| Formula | Space group | System | Theory | Remark | Result |
|---|---|---|---|---|---|
| GaAlSb2 (gallium aluminum antimonide) | Cm, monoclinic | - | PBE | - | smallest first-neighbour distance of aluminum 2.690 Å; longest Al bond length in the first coordination shell 2.693 Å |
| NbCrN2 (niobium chromium nitride) | P-6m2, hexagonal | - | PET-OMat-S (machine-learned potential) | without LO-TO splitting | highest phonon wavenumber at q = 0 (without LO–TO splitting) 620 cm^-1 |
| BiFeO3 | R3m | - | PBE | - | calculated energy band gap 0.74 eV |
| CuZn2O3 | P3m1 | - | LDA | - | V/N 11.2 Å³/atom |
| Ti3VO8 (titanium vanadium oxide) | Cmmm, orthorhombic | started as Cmmm (form 1) | PBEsol | - | enthalpy of formation -2.92 eV per atom |
| ScB12 (scandium dodecaboride) | Fm-3m, cubic | -2.25% biaxial strain in the (110) plane, other dimensions held | LAK | - | electronic density of states near the Fermi level (within about 0.4 eV) 0.072 states/eV per atom; strain energy per atom 16.20 meV/atom; average in-plane normal stress (+ tensile, − compressive) -14.87 GPa |
| Ge2Si | I-4m2, tetragonal | -2% biaxial strain in the (110) plane | r2SCAN | - | hole effective mass (harmonic mean over directions) 0.136 m₀; strain energy per atom 9.388 meV/atom; average in-plane normal stress (+ tensile, − compressive) -3.402 GPa |
| CdZn4S4Te | R3m, rhombohedral | - | PBE | doubtful: the gap is so narrow that the bands may be crossed or inverted | calculated Eg (direct) 0.107 eV |
| Y-Cu-Al compound YCu6Al6 | Immm, orthorhombic | - | PBE | - | electronic density of states near the Fermi level (within about 0.4 eV) 0.279 states/eV per atom |
| LiAgCl2 (lithium silver chloride) | I4_1/amd, tetragonal | - | LDA | - | hole effective mass (harmonic mean over directions) 0.597 m₀ |
| Rb2Li3CoO4 | Ibam | - | PBE+U | - | enthalpy of formation -1.79 eV per atom |
| Mn-Ni-In-Ga compound Mn2Ni4InGa | R-3m, rhombohedral | -3.6% uniaxial strain along [1-100] | PBEsol | - | unit cell dimension c 20.48 Å; crystal density 8.894 g cm⁻³; average nearest-neighbor distance 2.451 Å; smallest first-neighbour distance of manganese 2.437 Å; longest Mn bond length in the first coordination shell 2.999 Å; average strain perpendicular to the loading direction 1.525 % |
| MgZn5Se3Te3 | P3m1, trigonal | - | PBEsol | without LO-TO splitting | highest phonon wavenumber at q = 0 (without LO–TO splitting) 308 cm^-1 |
| IrPt2PdSi4 | Pm | - | PBE | - | crystal density 11.06 g cm⁻³; average nearest-neighbor distance 2.431 Å; a 5.542 Å; cell parameter along the b axis 3.585 Å; unit cell dimension c 6.056 Å; conventional-cell β 90.44 deg |
| Mn2FeCo | P4mm | -1.5% biaxial strain in the (110) plane | PW91 | - | electronic density of states near the Fermi level (within about 0.2 eV) 1.005 states/eV per atom; average vF 1.869 10⁵ m/s; spin polarization near the Fermi level 54.41 %; maximum site-projected spin moment 2.566 μ_B |
| GeSi3 | Cm, monoclinic | -0.5% uniaxial strain along [100] | SevenNet-l3i5 (machine-learned potential) | - | strain energy per atom 0.185 meV/atom; σ (uniaxial, tension positive) -0.568 GPa |